Q: What does optB88-vdW//rev-vdW-DF2 give for the surface reaction NH3(ads) + O(ads) → NH2(ads) + OH(ads) on Ru(0001) (remark: the same calculation in rev-vdW-DF2 missed its lab check)?
A: The activation barrier from reactants adsorbed at infinite separation is 1.14 eV.

Task: estimate the r²SCAN+rVV10//rev-vdW-DF2 result for the surface reaction N2H4(ads) + I(ads) → NH2NH(ads) + HI(ads) on Mo(321) (remark: the same calculation in rev-vdW-DF2 missed its lab check).
Answer: activation barrier from reactants adsorbed at infinite separation 1.99 eV